Simulation summary

Q: What does HISS give for N incorporated on the O sublattice in polar orthorhombic hafnium(IV) oxide (space group #29) (O site with 4 Hf ligands, mean bond length 2.18 Å, net spin moment 0 μB when the charge is +5 and 1 μB when it is +4, metastable geometry at charge +4) (remark: it has rearranged away from the named sites; one charge is never the lowest (negative U); an unsure charge correction; a lower structure may be missing; such values missed their lab check)?
A: The vertical PL energy, conduction band electron captured by the defect at q = +5 is 0.95 eV, the vertical optical ionization energy, electron to the conduction band, initial charge state +4 is 4.03 eV, the vertical emission energy for radiative capture of a hole by the defect in charge state +4 is 2.94 eV and the vertical optical transition energy for hole ionization at q = +5 is 6.02 eV.